orthorhombic ordered Ga$_{0.5}$In$_{0.5}$As (Pmc2$_1$, No. 26), (110) facet, 10.7 Å film; PBEsol; ionization potential: 4.9 eV
tetragonal Cd$_4$FeOSe$_4$ (I$\bar{4}$, No. 82), (100) facet, 4.5 Å film; PBEsol+DMFT; largest long-lived d-shell local moment in the paramagnetic state: 3.334 μB; instantaneous d-shell moment (maximum over sites): 3.410 μB
orthorhombic IrCoNiAl$_3$ (Amm2, No. 38), (010) facet, 4.1 Å film; HSE06; DOS within ~0.2 eV of E$_F$: 0.264 states/eV per atom; spin polarisation of the electronic states near the Fermi level: 15.03 %; maximum spin magnetic moment on a single atom: 1.805 μB
rhombohedral tin sesquiselenide (R$\bar{3}$m, No. 166), 2D form, 1 layer; LDA (VWN); theoretical energy gap: 0.0 eV
trigonal Al$_3$NP$_2$ (P3m1, No. 156), neutral P vacancy (VP) (site 1 of 4), 48-atom cell; PBEsol (remark: doubtful: the moment doesn't fit the electron count, so bands are partly filled on this k-mesh); net spin magnetic moment per cell: 0.500 μB; maximum spin magnetic moment on a single atom: 0.015 μB
triclinic ZrNiZn$_3$ (P$\bar{1}$, No. 2), Cd on the Zn site (CdZn) (6-fold site), 1 in 18; HSE06; DOS within ~0.4 eV of E$_F$: 0.439 states/eV per atom
monoclinic Y$_5$S$_6$ (C2/m, No. 12), (010) facet, 11.5 Å film; r2SCAN (remark: doubtful: the average over energy may be far from the value at the Fermi level itself, and can even change the other way); DOS within ~0.2 eV of E$_F$: 0.426 states/eV per atom
trigonal Sr$_3$TaTi$_2$O$_9$ (P$\bar{3}$m1, No. 164), neutral Ta on the Sr site (TaSr) (site 1 of 2), 45-atom cell; r2SCAN; DOS within ~0.4 eV of E$_F$: 0.223 states/eV per atom
L21 FeCo$_2$Ge; LDA; DOS within ~0.4 eV of E$_F$: 1.117 states/eV per atom; spin polarisation of the electronic states near the Fermi level: -66.38 %; maximum spin magnetic moment on a single atom: 2.903 μB
monoclinic Ta$_2$NbMoCo$_{12}$ (C2, No. 5); LDA; DOS within ~0.4 eV of E$_F$: 1.023 states/eV per atom
tetragonal RuSn$_2$ (I4/mcm, No. 140), (100) facet, 12.7 Å film; r2SCAN; surface energy per unit area: 1.1 J/m2
triclinic ordered Sr$_{0.25}$Ca$_{1.75}$Ni (P1, No. 1); PET-OMat-S (machine-learned potential); transverse elastic wave velocity in the polycrystal: 2.121 km/s; Debye temperature derived from elastic moduli: 227.4 K
monoclinic ordered Sn$_{0.125}$Si$_{0.875}$C (C2, No. 5), N on the C site (NC) (site 1 of 4), 1 in 24; HSE06 (remark: doubtful: the cell isn't fully relaxed); ΔE$_{sub}$: 0.0 eV
orthorhombic RbAlS$_2$ (Ama2, No. 40), (110) facet, 5.2 Å film; r2SCAN; surface energy per unit area: 0.5 J/m2
rhombohedral CaMgAu$_2$ (R$\bar{3}$m, No. 166), (10$\bar{1}$0) facet, 9.4 Å film; PBEsol; surface energy per unit area: 0.9 J/m2
ScHfP2 (R-3m), (10-10) surface, 6.4 Å film; optB88-vdW; DOS within ~0.2 eV of E$_F$: 0.688 states/eV per atom
tetragonal HfTiFe$_2$Ir$_2$Ga$_2$ (P$\bar{4}$m2, No. 115), Si on the Ga site (SiGa) (site 1 of 2), 1 in 8; PBEsol; DOS within ~0.4 eV of E$_F$: 0.543 states/eV per atom; spin polarisation of the electronic states near the Fermi level: 5.17 %; net spin magnetic moment per cell: 0.287 μB; maximum spin magnetic moment on a single atom: 0.047 μB
hexagonal cadmium monoxide (P6$_3$/m, No. 176), (10$\bar{1}$0) facet, 12.3 Å film; r2SCAN; electron affinity (EA): 4.8 eV
rhombohedral SrHgO$_2$ (R$\bar{3}$m, No. 166), Ag on the Hg site (AgHg), 1 in 7; MS1 (remark: doubtful: it includes the strain energy of another functional's geometry); ΔE$_{sub}$: 1.7 eV
orthorhombic BaInP (Pnma, No. 62), (100) facet, 11.4 Å film; r2SCAN+SOC; DOS within ~0.2 eV of E$_F$: 0.396 states/eV per atom
monoclinic Cr$_2$Ta$_2$C$_3$ (C2/m, No. 12); r2SCAN; theoretical energy gap: 0.0 eV
tetragonal Cu$_2$P (P4/nmm, No. 129); mBEEF; DOS within ~0.2 eV of E$_F$: 0.315 states/eV per atom
orthorhombic Y$_4$PtCu$_3$ (Pmm2, No. 25); MACE-MPA-0 (machine-learned potential); formation enthalpy: -0.5 eV per atom
ZnTa2O6 (P42/mnm), Re substituting for Ta, 1 in 8; rVV10; net spin magnetic moment per cell: 1.999 μB; maximum spin magnetic moment on a single atom: 1.456 μB
orthorhombic ZnAlNO (Pca2$_1$, No. 29), (100) facet, 11.0 Å film; LDA; ionization potential: 5.8 eV
monoclinic Cu$_3$GaAl$_2$Se$_6$ (C2, No. 5), As on the Se site (AsSe) (site 4 of 6), 1 in 12; HLE16; theoretical maximum bandgap in the neighbourhood of the Fermi energy: 1.527 eV; theoretical E$_{gap}$ (HOMO-LUMO): 0.000 eV
YMn2B2 (I4/mmm, tetragonal), C_B center, 1 in 10; PBEsol; ΔE$_{sub}$: 0.1 eV
orthorhombic Cs$_2$Pt$_2$NiSe$_4$ (Fmmm, No. 69), (110) facet, 8.5 Å film; r2SCAN; mean distance to the closest neighbouring atom: 2.650 Å; distance between the top and bottom atomic planes of the slab: 7.092 Å; smallest interatomic separation: 2.311 Å
tetragonal CdSnZn$_2$Te$_4$ (I$\bar{4}$, No. 82), (100) facet, 16.3 Å film; HISS+SOC; electron affinity (EA): 4.2 eV
MgCd4SeTe4 (Cm), (010) surface, 4.5 Å film; PET-MAD-S 1.6 (machine-learned potential); surface energy per unit area: 0.3 J/m2
monoclinic Hf$_3$ZrC$_2$N$_2$ (C2/m, No. 12), (010) facet, 6.5 Å film; r2SCAN+SOC (remark: doubtful: it includes the strain energy of another functional's geometry); surface energy per unit area: 3.3 J/m2
rhombohedral MgScS$_2$ (R$\bar{3}$m, No. 166), (11$\bar{2}$0) facet, 5.4 Å film; r2SCAN+rVV10; surface energy per unit area: 1.3 J/m2